DFT results

compound & symmetry & case & functional & remark & result \\
\hline
alpha-Al2O3 & R-3c & interstitial W, net spin 1 μB at charge -1 and 0 μB at charge -2 & DD-r2SCAN & one charge is never the lowest (negative U); such values missed their lab check & relaxation energy (charge -1, from the geometry of charge -2) 1.14 eV; Huang Rhys factor (charge -1, from the geometry of charge -2) 16; effective phonon energy (charge -1, along the -1/-2 configuration coordinate) 62 meV; relaxation energy (charge -2, from the geometry of charge -1) 1.11 eV; Huang Rhys factor (charge -2, from the geometry of charge -1) 16; effective phonon energy (charge -2, along the -1/-2 configuration coordinate) 60 meV \\
α-quartz silica & No. 154 & N$_{\mathrm{O}}$-H$_{\mathrm{i}}$, spin magnetic moments of 1 and 0 μB in charge states -1 and -2, respectively, metastable in charge state -2 & DD-r2SCAN & one charge is never the lowest (negative U); the pair isn't bound at some charges; from an extrapolated curve; such values missed their lab check & relaxation energy (charge -2, from the geometry of charge -1) 4.09 eV \\
wurtzite beryllium oxide & - & V$_{\mathrm{O}}$, overall spin moment 0 μB when the defect charge is -2, 1 μB when it is -3 & hybrid DFT (HSE06) & a lower electronic state was found; one charge is never the lowest (negative U); such values missed their lab check & relaxation energy (charge -2, from the geometry of charge -3) 2.22 eV; relaxation energy (charge -3, from the geometry of charge -2) 1.38 eV \\
monoclinic hafnium oxide & No. 14 & Ti$_{\mathrm{Hf}}$-N$_{\mathrm{i}}$, spin magnetic moments of 1 and 0 μB in charge states -2 and -3, respectively, metastable in charge state -2 & DFT (r2SCAN) & one charge is never the lowest (negative U); the same atoms are lower as another defect; such values missed their lab check & relaxation energy (charge -2, from the geometry of charge -3) 1.63 eV; Huang Rhys factor (charge -2, from the geometry of charge -3) 68; effective phonon energy (charge -2, along the -2/-3 configuration coordinate) 21 meV; relaxation energy (charge -3, from the geometry of charge -2) 1.49 eV; Huang Rhys factor (charge -3, from the geometry of charge -2) 61; effective phonon energy (charge -3, along the -2/-3 configuration coordinate) 21 meV \\
rutile titanium dioxide & - & Rh$_{\mathrm{Ti}}$, overall spin moment 3 μB when the defect charge is +2, 2 μB when it is +1 & hybrid DFT (HSE06) & depends on the cell's size; from an extrapolated curve; such values missed their lab check & relaxation energy (charge +2, from the geometry of charge +1) 1.00 eV; Huang Rhys factor (charge +2, from the geometry of charge +1) 30 \\
cuprite cuprous oxide & - & Mg$_{\mathrm{Cu}}$, spin magnetic moments of 1 and 0 μB in charge states 0 and -1, respectively, metastable in charge state -1 & HISS & it has rearranged away from the named sites; such values missed their lab check & relaxation energy (charge 0, from the geometry of charge -1) 0.31 eV \\
diamond cubic silicon & - & Pt$_{\mathrm{Si}}$-Se$_{\mathrm{Si}}$, overall spin moment 0 μB when the defect charge is +2, 1 μB when it is +1 & hybrid DFT (HSE06) & such values missed their lab check & relaxation energy (charge +2, from the geometry of charge +1) 0.13 eV; Huang Rhys factor (charge +2, from the geometry of charge +1) 6.5; effective phonon energy (charge +2, along the +2/+1 configuration coordinate) 20 meV; relaxation energy (charge +1, from the geometry of charge +2) 0.13 eV; Huang Rhys factor (charge +1, from the geometry of charge +2) 6.4; effective phonon energy (charge +1, along the +2/+1 configuration coordinate) 20 meV \\
carbon & No. 227 & Nb$_{\mathrm{C}}$, overall spin moment 1 μB when the defect charge is 0, 2 μB when it is -1 & DFT (r2SCAN) & such values missed their lab check & relaxation energy (charge 0, from the geometry of charge -1) 0.05 eV; Huang Rhys factor (charge 0, from the geometry of charge -1) 0.65; effective phonon energy (charge 0, along the 0/-1 configuration coordinate) 70 meV; relaxation energy (charge -1, from the geometry of charge 0) 0.05 eV; Huang Rhys factor (charge -1, from the geometry of charge 0) 0.69; effective phonon energy (charge -1, along the 0/-1 configuration coordinate) 75 meV \\
zincblende Si$_{0.5}$Ge$_{0.5}$ & No. 216 & P$_{\mathrm{Si}}$-V$_{\mathrm{Si}}$, atomically ordered alloy, net magnetization 2 μB/cell (q = -1), 1 μB/cell (q = -2) & DD-r2SCAN & the same atoms are lower as another defect; the spin is unsure; such values missed their lab check & relaxation energy (charge -1, from the geometry of charge -2) 0.18 eV; Huang Rhys factor (charge -1, from the geometry of charge -2) 15; effective phonon energy (charge -1, along the -1/-2 configuration coordinate) 12 meV; relaxation energy (charge -2, from the geometry of charge -1) 0.16 eV; Huang Rhys factor (charge -2, from the geometry of charge -1) 14; effective phonon energy (charge -2, along the -1/-2 configuration coordinate) 12 meV \\
cubic yttrium oxide & No. 206 & V$_{\mathrm{Y}}$, at the Y site with 6 O neighbors (average distance 2.28 Å), spin moment 1 μB in the -2 charge state and 0 μB in the -3 charge state & hybrid DFT (HSE06) & one charge is never the lowest (negative U); such values missed their lab check & relaxation energy (charge -2, from the geometry of charge -3) 0.96 eV; Huang Rhys factor (charge -2, from the geometry of charge -3) 25; effective phonon energy (charge -2, along the -2/-3 configuration coordinate) 33 meV; relaxation energy (charge -3, from the geometry of charge -2) 1.34 eV; Huang Rhys factor (charge -3, from the geometry of charge -2) 32; effective phonon energy (charge -3, along the -2/-3 configuration coordinate) 37 meV \\
ordered Hf$_{0.5}$Zr$_{0.5}$O$_2$ & No. 7 & S$_{\mathrm{O}}$, on the O sublattice with 2 Hf and 2 Zr neighbours, average bond length 2.19 Å, total magnetization 0 μB for q = +4 and 1 μB for q = +3, in a metastable structure at q = +3 & DD-r2SCAN & it has rearranged away from the named sites; one charge is never the lowest (negative U); an unsure charge correction; such values missed their lab check & relaxation energy (charge +4, from the geometry of charge +3) 2.89 eV; relaxation energy (charge +3, from the geometry of charge +4) 2.18 eV \\
wurtzite GaN & P63mc & P on N's site next to interstitial H, net spin 1 μB at charge 0 and 0 μB at charge -1, in a metastable form at charge -1 & hybrid DFT (HSE06) & one charge is never the lowest (negative U); such values missed their lab check & relaxation energy (charge 0, from the geometry of charge -1) 1.02 eV; Huang Rhys factor (charge 0, from the geometry of charge -1) 23; effective phonon energy (charge 0, along the 0/-1 configuration coordinate) 41 meV; relaxation energy (charge -1, from the geometry of charge 0) 1.34 eV; Huang Rhys factor (charge -1, from the geometry of charge 0) 25; effective phonon energy (charge -1, along the 0/-1 configuration coordinate) 51 meV \\
bixbyite In2O3 & Ia-3 & Te on O's site, net spin 1 μB at charge +3 and 0 μB at charge +2, in a metastable form at charge +2 & hybrid DFT (HSE06) & it has rearranged away from the named sites; one charge is never the lowest (negative U); from an extrapolated curve; such values missed their lab check & relaxation energy (charge +2, from the geometry of charge +3) 0.96 eV; Huang Rhys factor (charge +2, from the geometry of charge +3) 43 \\
rhombohedral perovskite lanthanum aluminate & - & V$_{\mathrm{Al}}$, overall spin moment 3 μB when the defect charge is +2, 2 μB when it is +1 & DD-r2SCAN & the same atoms are lower as another defect; the spin is unsure; from an extrapolated curve; such values missed their lab check & relaxation energy (charge +2, from the geometry of charge +1) 1.23 eV; Huang Rhys factor (charge +2, from the geometry of charge +1) 41 \\
β-Ga2O3 & C2/m & Sb on Ga's site, on the Ga site with 6 O neighbours at a mean 2.00 Å, net spin 0 μB at charge +2 and 1 μB at charge +1 & DFT (r2SCAN) & one charge is never the lowest (negative U); such values missed their lab check & relaxation energy (charge +2, from the geometry of charge +1) 1.15 eV; Huang Rhys factor (charge +2, from the geometry of charge +1) 20; effective phonon energy (charge +2, along the +2/+1 configuration coordinate) 53 meV; effective phonon energy (charge +1, along the +2/+1 configuration coordinate) 36 meV \\
hexagonal lanthanum oxide & No. 164 & Ni$_{\mathrm{La}}$, overall spin moment 1 μB when the defect charge is -2, 0 μB when it is -3 & hybrid DFT (HSE06) & it has rearranged away from the named sites; a lower electronic state was found; such values missed their lab check & relaxation energy (charge -2, from the geometry of charge -3) 1.23 eV; Huang Rhys factor (charge -2, from the geometry of charge -3) 47; effective phonon energy (charge -2, along the -2/-3 configuration coordinate) 22 meV; relaxation energy (charge -3, from the geometry of charge -2) 1.56 eV; Huang Rhys factor (charge -3, from the geometry of charge -2) 63; effective phonon energy (charge -3, along the -2/-3 configuration coordinate) 21 meV \\
quartz-type germanium dioxide & - & Mg$_{\mathrm{Ge}}$, spin magnetic moments of 0 and 1 μB in charge states 0 and -1, respectively, metastable in charge state -1 & DFT (r2SCAN) & it has rearranged away from the named sites; such values missed their lab check & relaxation energy (charge 0, from the geometry of charge -1) 2.19 eV \\
IGZO & No. 10 & Sn$_{\mathrm{Ga}}$-V$_{\mathrm{Ga}}$, ordered cations, spin moment of 1 μB in the -1 charge state and 0 μB in the -2 charge state & DD-r2SCAN & one charge is never the lowest (negative U); such values missed their lab check & relaxation energy (charge -1, from the geometry of charge -2) 1.03 eV; Huang Rhys factor (charge -1, from the geometry of charge -2) 36; effective phonon energy (charge -1, along the -1/-2 configuration coordinate) 24 meV; relaxation energy (charge -2, from the geometry of charge -1) 1.35 eV; Huang Rhys factor (charge -2, from the geometry of charge -1) 40; effective phonon energy (charge -2, along the -1/-2 configuration coordinate) 30 meV \\
baddeleyite (zirconia) & - & Tc$_{\mathrm{Zr}}$, overall spin moment 3 μB when the defect charge is 0, 2 μB when it is -1 & hybrid DFT (HSE06) & such values missed their lab check & relaxation energy (charge 0, from the geometry of charge -1) 0.84 eV; Huang Rhys factor (charge 0, from the geometry of charge -1) 13; effective phonon energy (charge 0, along the 0/-1 configuration coordinate) 56 meV; relaxation energy (charge -1, from the geometry of charge 0) 0.82 eV; Huang Rhys factor (charge -1, from the geometry of charge 0) 13; effective phonon energy (charge -1, along the 0/-1 configuration coordinate) 54 meV \\
4H-silicon carbide & - & pair made of substitutional vanadium on the Si site and a C vacancy, C at the h site, Si at the k site, total moment 0 μB for q = -1 and 1 μB for q = -2, metastable geometry for q = -1 & DD-r2SCAN & may be a broken-symmetry spin state; such values missed their lab check & relaxation energy (charge -1, from the geometry of charge -2) 0.43 eV; Huang Rhys factor (charge -1, from the geometry of charge -2) 8.7; effective phonon energy (charge -1, along the -1/-2 configuration coordinate) 43 meV; relaxation energy (charge -2, from the geometry of charge -1) 0.44 eV; Huang Rhys factor (charge -2, from the geometry of charge -1) 8.4; effective phonon energy (charge -2, along the -1/-2 configuration coordinate) 46 meV \\
zinc-blende GaAs & F-43m & Zn on Ga's site next to a vacancy of As, net spin 1 μB at charge +1 and 0 μB at charge 0, in a metastable form at charge 0 & DD-r2SCAN & one charge is never the lowest (negative U); such values missed their lab check & relaxation energy (charge 0, from the geometry of charge +1) 0.71 eV \\
tetragonal SrTiO3 & I4/mcm & Os on Ti's site, net spin 0 μB at charge +4 and 1 μB at charge +3 & hybrid DFT (HSE06) & depends on the cell's size; may include a distortion of the host itself; from an extrapolated curve; such values missed their lab check & relaxation energy (charge +3, from the geometry of charge +4) 0.80 eV; Huang Rhys factor (charge +3, from the geometry of charge +4) 16 \\
cubic boron arsenide & No. 216 & Sb$_{\mathrm{B}}$, overall spin moment 0 μB when the defect charge is +2, 1 μB when it is +1 & hybrid DFT (HSE06) & such values missed their lab check & relaxation energy (charge +2, from the geometry of charge +1) 0.08 eV; Huang Rhys factor (charge +2, from the geometry of charge +1) 2.4; effective phonon energy (charge +2, along the +2/+1 configuration coordinate) 34 meV; relaxation energy (charge +1, from the geometry of charge +2) 0.08 eV; Huang Rhys factor (charge +1, from the geometry of charge +2) 2.4; effective phonon energy (charge +1, along the +2/+1 configuration coordinate) 32 meV \\
wurtzite zinc oxide & - & C$_{\mathrm{O}}$, overall spin moment 2 μB when the defect charge is 0, 1 μB when it is -1 & DFT (r2SCAN) & one charge would lose its carrier to a band; such values missed their lab check & relaxation energy (charge 0, from the geometry of charge -1) 0.57 eV; Huang Rhys factor (charge 0, from the geometry of charge -1) 20; effective phonon energy (charge 0, along the 0/-1 configuration coordinate) 21 meV; relaxation energy (charge -1, from the geometry of charge 0) 0.56 eV; Huang Rhys factor (charge -1, from the geometry of charge 0) 19; effective phonon energy (charge -1, along the 0/-1 configuration coordinate) 21 meV \\